Calculations on CuAlSnS4 [Imma] (element: S, site: S2) with BSE on r2SCAN yield a BSE core-exciton binding energy of the first S K-edge peak of -0.1 eV and a sulfur K-edge XANES linear dichroic signal of 0.29 Mb.

With BSE on r2SCAN, we obtain for Ag₂CdSiSeS₃ [#31] (element: S) a BSE core-exciton binding energy of the first S K-edge peak of -0.8 eV and a sulfur K-edge XANES linear dichroic signal of 0.27 Mb.